formula, space group, system, functional, result
SrHfTa2O8, Cm, +0.75% biaxial strain in the (001) plane, DFT (PBEsol), lattice constant a 15.19 Å; lattice constant b 3.894 Å; lattice constant c 5.609 Å; density 7.629 g/cm³; mean distance to the nearest neighbour 1.976 Å; shortest distance from O to its first shell of neighbours 1.832 Å
Ni₉PtFeMn, Amm2, -, DFT (PBEsol), volume 11 Å³/atom